Simulation summary

one Pt adatom on the clean monoclinic HfO2(-111) surface
functional: transition-state theory on r2SCAN+rVV10
remark: this method missed its lab check on barriers; the adatom is metastable, as it's lower once it enters or rearranges the surface
jump rate per path along the easiest diffusion direction at 25 °C: 0.0050 s⁻¹
jump rate per path along the easiest diffusion direction at 100 °C: 5.6 s⁻¹
jump rate per path along the easiest diffusion direction at 250 °C: 17000 s⁻¹
jump rate per path along the easiest diffusion direction at 400 °C: 1.4e+06 s⁻¹

hexagonal lanthana, Sn(La), spin-polarized, total moment 0 μB at charge state +1 and 1 μB at charge state 0, not the lowest-energy structure but a metastable one at charge state 0
functional: HSE06
remark: one charge is never the lowest (negative U); one vibration describes it poorly; the host also self-traps holes; such values missed their lab check
0 K emission peak width (FWHM) for capture of a VBM hole by the 0 charge state: 0.41 eV

free-standing (101) slab of polar orthorhombic (Pca21) Hf0.5Zr0.5O2 with 4 cation layers, 3 H2O adsorbed per side and 1 H⁺ moved to the negative side from the positive side for every 37 Å², alternately stacked Hf and Zr planes, polar direction parallel to c
functional: HSE06 on r2SCAN+rVV10 geometries
remark: not checked against measurements; the bare film is only metastable; sensitive to the arrangement of H
ionisation energy change ΔIE from the bare film (bulk band-edge reference, two-face average): -0.11 eV

Y-O bond breaking by H3PO4(aq) in Y2O3 modeled as an Y(OH)2(H2O)-OY(OH)2(H2O) cluster, explicit solvation by 3 extra H2O, etchant conc. 1 M, alternate mechanism to the lowest found, via initial addition of the new ligand to the metal
functional: ωB97M-V/C-PCM//B3LYP-D4
remark: this method missed its lab check; the metal has fewer neighbors than in many solids, so may react far more easily than its film; the metal may hold too few waters; ωB97M-V's barriers on metals are below measured ones; forms with a further bridge, which can be much lower, were left out
activation free energy at 25 °C (largest rise from the reactants or any earlier minimum): 59.9 kJ mol⁻¹

AlAs [F-43m], recoiling Al atom, bonded to 4 As, 144-atom cell at 0 K, kicked along [0.27 -0.77 1], 48° from pointing at a bonded neighbour, on a line that passes 1.0 Å from the Al atom 3.9 Å ahead, one trajectory after a recoil of 10.9 eV
functional: HSE06 on r2SCAN geometries
remark: not checked against measurements
maximum potential energy along the trajectory relative to the perfect crystal: 9.37 eV

aqueous conversion of [V(C4H4O6)(H2O)4]⁺ (octahedral, triplet, ligand bound by 1 alcohol O and 1 carboxyl O, protonated at alcohol O and carboxyl O) to [V(C4H4O6)(H2O)3]⁺ (octahedral, triplet, ligand bound by 1 alcohol OH and 2 carboxyl O, protonated at alcohol O and coordinated alcohol O), balanced by liquid water; ligand, in any protonation state: L-tartrate
functional: PBE0-D3(BJ)/SMD//B3LYP-D4 with no outer waters
remark: not checked against measurements
standard ΔG at 25 °C: 12.4 kJ mol⁻¹

the reaction tmeda* → CH3N(CH3)CH2CHN(CH3)CH3* + H* on Co/Si-terminated CoSi2(110), tmeda: tetramethylethylenediamine
functional: r2SCAN+rVV10//rev-vdW-DF2
remark: not checked against measurements
reaction energy at infinite separation of the adsorbed species: -0.51 eV

rutile SnO2 [P42/mnm], Ga on Sn's site next to In on Sn's site, charge -1, spin 1/2, about Cs symmetry, nucleus: Sn with 6 O at 2.05 to 2.09 Å, 3.61 Å from the atom with the most spin
functional: HSE06
remark: the isotropic part lacks core polarization
A(¹¹⁹Sn) principal value (smallest in magnitude): 15.4 MHz
¹¹⁹Sn HFC tensor principal value (second largest in magnitude): 16.5 MHz
principal ¹¹⁹Sn hyperfine coupling constant of largest magnitude: 17.0 MHz

amorphous mixed oxide of indium, gallium and zinc in the atomic proportions 2:3:1, In atom (with a share of the trapped electrons; neighbours O at 2.10, 2.10 and 2.10 Å; nearest metal In at 2.83 Å; 2.84 Å from the defect) at interstitial H (charge -1; as a hydroxyl; nearest metals In at 2.6 Å, Ga at 2.6 Å, In at 2.7 Å, Ga at 2.8 Å and In at 2.8 Å)
functional: r2SCAN
remark: such values missed their lab check, which had only other elements; a learned potential made the glass; metals trap two of the electrons, and in HSE06 such forms are almost never as stable as charge +1; includes a lasting rearrangement of the glass
¹¹⁵In quadrupolar coupling constant C_Q: -172 MHz
quadrupolar asymmetry parameter η_Q: 0.86

the reaction Ir(C2H4)2(acac)* → Ir(C2H4)2* + acac* on Ir(111) precovered with 5.6 NH per nm², 1.61 nm² cell, acac: acetylacetonate
functional: harmonic transition-state theory on rev-vdW-DF2
remark: this method missed its lab check on clean surfaces' barriers; the layer has a lower arrangement that the search missed; the search may have missed a lower arrangement of the layer; may be too fast, as any rise to the separated fragments isn't counted
log₁₀ of the forward rate constant k_f (s⁻¹) at 200 °C: 8.9
log₁₀ of the forward rate constant k_f (s⁻¹) at 300 °C: 9.7
log₁₀ of the forward rate constant k_f (s⁻¹) at 400 °C: 10.3
decadic logarithm of the reactive sticking coefficient at 300 °C in the absence of blocking by the layer: -0.1

cobalt monosilicide (CoSi) [P213, no. 198], unsupported 1.1-nm-thick nanosheet with (100) faces, made, thickness: 20 atomic layers, both terminations: Co/Si, cut 0.87 Å above the next Co/Si layer, top-face adsorbate: N (ordered, 5.2 atoms/nm²), T: 300 K, current: in-plane <100> axis of higher conductance
functional: RPBE on rescaled r2SCAN geometries
remark: not checked against measurements; functionals differ widely on its moments
conductance per unit width in the ballistic limit (Fermi energy shifted by -0.2 eV): 3.96 G₀/nm
conductance per unit width in the ballistic limit (Fermi energy shifted by -0.1 eV): 3.45 G₀/nm
conductance per unit width in the ballistic limit (Fermi energy shifted by +0.1 eV): 3.54 G₀/nm
conductance per unit width in the ballistic limit (Fermi energy shifted by +0.2 eV): 3.75 G₀/nm

a single Mo adatom on Al(111) with Mn in a quarter of its top layer
functional: PBEsol
remark: the adatom is metastable, as it's lower once it enters or rearranges the surface; the adatom is partly embedded, or the surface buckles under it; the added element's arrangement is assumed
shortest distance to an Mn atom at the most stable adsorption site: 2.13 Å
perpendicular height over the clean surface's highest atom, in the most favorable site: 0.83 Å
Bader charge in the most favourable adsorption site: -1.18 e
magnitude of the adatom's Hirshfeld magnetic moment (spin only) at the lowest-energy site: 0.32 Bohr magnetons

heavily doped Si (Fd-3m) with S substituting for 1.56% of the host atoms (7.7×10²⁰ cm⁻³), neutral dopants arranged periodically, cell fixed to the undoped r2SCAN cell
functional: r2SCAN
mean stress-free linear lattice strain: -0.038 %
linear lattice dilation per unit dopant density: -0.49 Å3

orthorhombic (Pca2_1) Hf0.5Zr0.5O2(001) ferroelectric capacitor with O-terminated RuO2(100) electrodes at zero bias, 8 cation planes thick, ordered alloy, rutile RuO2 strained to fit the film, abrupt single-domain model, polarization counted from cubic fluorite, with 1/2 O added and 1/2 H added for each outermost cation at its top interface, polarized toward the top interface
functional: RPBE on r2SCAN+rVV10 geometries
remark: not checked against measurements; sensitive to spin; sensitive to spin in the reference capacitor; the reference film became distorted at an interface
change in the top electron barrier on going from the stoichiometric to the off-stoichiometric interface: 1.59 eV

hydroxylated bixbyite In2O3(111), with 3.4 bridging OH per nm², reaction O-H* + InCl3 → O-InCl2* + HCl (first ligand exchange), 1.78 nm² cell
functional: rev-vdW-DF2//r2SCAN+rVV10
remark: r2SCAN+rVV10 missed its lab check on barriers; a barrierless path may exist; a higher saddle may lie on the way; the saddle may be that of another motion
activation barrier from the adsorbed state: 1.56 eV
apparent barrier referenced to separated reactants: -0.70 eV
overall kinetic barrier for reaction and desorption (largest cumulative climb between any state and a later one): 1.98 eV

hydroxylated α-cristobalite SiO2(101) (single silanols, 4.9 OH/nm²), C atom (in C3H9ClSbSiTe; bonded to 3 H and Si; one of 3 alike) of the adsorbed product of the step O-SbCl2* + Te(SiMe3)2 → O-SbCl(Te(SiMe3))* + SiMe3Cl (earlier: SbCl3 binds at O-H and loses Cl as HCl), coverage 0.61 × 10¹⁴ cm⁻²
functional: r2SCAN+rVV10
remark: the product may have lower forms
interatomic distance between bonded C and H atoms: 1.09 Å
interatomic distance between bonded C and Si atoms: 1.86 Å
vertical offset Δz from the highest non-H atom of the pre-adsorption surface: 4.3 Å